{"compound": "NdTeF", "space_group": "P4/nmm, no. 129", "method": "r2SCAN meta-GGA", "mean on site force constant (Nd) [N/m]": 118, "mean on site force constant (Te) [N/m]": 102, "mean on site force constant (F) [N/m]": 58}
{"compound": "Bi2ZnCoO6", "space_group": "R3", "method": "r²SCAN+U", "mean on site force constant (Bi) [N/m]": 184, "mean on site force constant (Zn) [N/m]": 132, "mean on site force constant (Co) [N/m]": 427, "mean on site force constant (O) [N/m]": 155}
{"compound": "AgP₂O₆", "space_group": "Cmcm, no. 63", "method": "r2SCAN meta-GGA", "mean on site force constant (Ag) [N/m]": 181, "mean on site force constant (P) [N/m]": 953, "mean on site force constant (O) [N/m]": 371}
{"compound": "rhombohedral TaAgO₃", "space_group": "R3c, no. 161", "method": "r2SCAN meta-GGA", "mean on site force constant (Ag) [N/m]": 54, "mean on site force constant (Ta) [N/m]": 389, "mean on site force constant (O) [N/m]": 192}